The (11-20) surface of SrMgPd2 (R-3m) (6.8 Å film) was studied in r2SCAN+rVV10, where its E_vac − E_F equals 3.52 eV.
The (110) surface plane of Hf2MnIn (P4/mmm) (d_slab = 4.4 Å) was studied in v2-sregTM, where its density of states within about 0.2 eV of the Fermi energy equals 0.804 states/eV per atom.